Simulation summary

rhombohedral Au5 Sn1 in No. 155, Pt substitutional on Sn (Pt_Sn), 25% Pt doping
functional: mBEEF
remark: doubtful
density of states within about 0.4 eV of the Fermi level: 0.360 states/eV per atom

rhombohedral Sb1 Se3 Te4 Y8 in No. 166
functional: mBEEF
density of states within about 0.4 eV of the Fermi level: 0.433 states/eV per atom

Ta3Mo5 in Im-3m, neutral H interstitial, 32-atom cell
functional: HSE06 hybrid DFT
density of states within about 0.4 eV of the Fermi level: 0.441 states/eV per atom

Fe11Co2Pt2Ni in Pmm2, W substituting for Fe (site 5 of 7), 1 in 22
functional: DFT (PBEsol)
remark: doubtful: it relaxed to a cell whose proportions differ from the given one's by over 8%
density of states within about 0.4 eV of the Fermi level: 0.935 states/eV per atom
spin polarisation near the Fermi level: -37.54 %
net spin moment of the cell: 61.69 μB
largest spin moment on one atom: 2.736 μB

tetragonal Al1 In2 Mg9 in No. 123, Ca substitutional on Mg (Ca_Mg) (site 1 of 4), 1 out of 36
functional: r2SCAN+SOC
density of states within about 0.4 eV of the Fermi level: 0.392 states/eV per atom

rhombohedral C7 Hf6 Ti1 in No. 166
functional: HSE12
density of states within about 0.4 eV of the Fermi level: 0.089 states/eV per atom

trigonal Bi2 Cu1 Y6 in No. 157, neutral Cu antisite on the Y site (Cu_Y) (14-fold site), supercell size: 27 atoms
functional: r2SCAN meta-GGA
remark: doubtful: two programs disagree under PBEsol
density of states within about 0.4 eV of the Fermi level: 0.691 states/eV per atom
net spin moment of the cell: 13.73 μB

tetragonal Ge3 Hf4 Mo1 in No. 140
functional: r2SCAN meta-GGA
density of states within about 0.4 eV of the Fermi level: 0.481 states/eV per atom

Ti2GaC MAX phase in No. 194, Sc substitutional on Ti (Sc_Ti), 1 out of 16
functional: r2SCAN meta-GGA
density of states within about 0.4 eV of the Fermi level: 0.371 states/eV per atom

hexagonal Co1 Pd1 in No. 187, Ni substitutional on Pd (Ni_Pd) (site 1 of 2), 25% Ni doping
functional: HSE06 hybrid DFT
density of states within about 0.4 eV of the Fermi level: 0.408 states/eV per atom
spin polarisation near the Fermi level: -36.05 %
net spin moment of the cell: 9.57 μB
largest spin moment on one atom: 2.232 μB

cubic In2 Pt1 in No. 225, Ta substitutional on In (Ta_In), 6.25% Ta doping
functional: DFT (PBEsol)
remark: doubtful: the k-mesh, or the interpolation on it, may be too coarse
density of states within about 0.4 eV of the Fermi level: 0.477 states/eV per atom

AgAl in P21/m, neutral O interstitial, 32-atom cell
functional: DFT (PBEsol)
density of states within about 0.4 eV of the Fermi level: 0.231 states/eV per atom

3R-NbSe2, Bi substitutional on Se (Bi_Se) (site 1 of 2), 1 out of 32
functional: DFT-LDA
remark: doubtful: the cells may differ in a second way, such as a distortion that only some of them made, so their differences needn't come from the stated change
density of states within about 0.4 eV of the Fermi level: 0.663 states/eV per atom

tetragonal Nb4 O5 in No. 137, Cu substitutional on Nb (Cu_Nb), 1 out of 16
functional: r2SCAN+SOC
density of states within about 0.4 eV of the Fermi level: 0.310 states/eV per atom

cubic Ag4 Bi1 Sb1 in No. 216
functional: TM
density of states within about 0.4 eV of the Fermi level: 0.385 states/eV per atom

tetragonal Pd9 Ti2 Y1 in No. 123
functional: r2SCAN+SOC
density of states within about 0.4 eV of the Fermi level: 0.273 states/eV per atom

rhombohedral Al8 Hf3 Nb1 in No. 160, neutral Nb antisite on the Al site (Nb_Al) (site 2 of 4), supercell size: 48 atoms
functional: HSE06 hybrid DFT
density of states within about 0.4 eV of the Fermi level: 0.309 states/eV per atom

hexagonal Al1 C3 Ti2 W2 in No. 187
functional: r2SCAN meta-GGA
density of states within about 0.4 eV of the Fermi level: 0.495 states/eV per atom

monoclinic Nb1 Ni1 O4 in No. 12
functional: r2SCAN meta-GGA
density of states within about 0.4 eV of the Fermi level: 0.369 states/eV per atom

tetragonal P1 Pt5 Tl1 in No. 123
functional: HISS
density of states within about 0.4 eV of the Fermi level: 0.156 states/eV per atom

tetragonal Ca1 Ge1 Ta1 in No. 129, neutral vacant Ta site (Va_Ta), supercell size: 24 atoms
functional: DFT (PBEsol)
density of states within about 0.4 eV of the Fermi level: 0.695 states/eV per atom

tetragonal Co1 Ga5 Sm1 in No. 123
functional: BEEF-vdW
remark: not the ground state
density of states within about 0.4 eV of the Fermi level: 1.156 states/eV per atom
spin polarisation near the Fermi level: 66.11 %
largest spin moment on one atom: 5.398 μB

tetragonal Ag1 B1 F5 in No. 85
functional: HSE06 hybrid DFT
density of states within about 0.4 eV of the Fermi level: 0.073 states/eV per atom

trigonal N3 Ta2 W1 in No. 157, Nb substitutional on Ta (Nb_Ta), 1 out of 12
functional: r2SCAN meta-GGA
remark: doubtful: the cell's symmetry or starting geometry may have kept it from a lower structure
density of states within about 0.4 eV of the Fermi level: 0.481 states/eV per atom

hexagonal Au1 Ca2 Cu1 P2 in No. 187, Hg substitutional on Au (Hg_Au), 1 out of 4
functional: DFT-LDA
density of states within about 0.4 eV of the Fermi level: 0.325 states/eV per atom

rhombohedral Au6 Cu7 in No. 166
functional: HSE06 hybrid DFT
density of states within about 0.4 eV of the Fermi level: 0.241 states/eV per atom

tetragonal ordered CaZn2Ge0.5Si1.5 in No. 115, neutral vacant Ca site (Va_Ca), supercell size: 30 atoms
functional: r2SCAN+D3(BJ)
density of states within about 0.4 eV of the Fermi level: 0.212 states/eV per atom

tetragonal ordered PtCoSi0.5Ge0.5 in No. 99, Ni substitutional on Co (Ni_Co), 6.25% Ni doping
functional: r2SCAN meta-GGA
density of states within about 0.4 eV of the Fermi level: 0.503 states/eV per atom
spin polarisation near the Fermi level: -50.32 %
net spin moment of the cell: 11.89 μB
largest spin moment on one atom: 1.399 μB

orthorhombic Au1 Cu14 Zn1 in No. 38, neutral C interstitial (C_i), supercell size: 48 atoms
functional: BEEF-vdW
density of states within about 0.4 eV of the Fermi level: 0.290 states/eV per atom

hexagonal Au2 Nb1 in No. 191, Ni substitutional on Nb (Ni_Nb), 1 out of 9
functional: r2SCAN+rVV10
density of states within about 0.4 eV of the Fermi level: 0.446 states/eV per atom

β-TcCl3, neutral Cl antisite on the Tc site (Cl_Tc), supercell size: 32 atoms
functional: rVV10
density of states within about 0.4 eV of the Fermi level: 0.735 states/eV per atom

ZrRhNiIn in F-43m, neutral Zr vacancy, 32-atom cell
functional: r2SCAN+rVV10+SOC
density of states within about 0.4 eV of the Fermi level: 0.740 states/eV per atom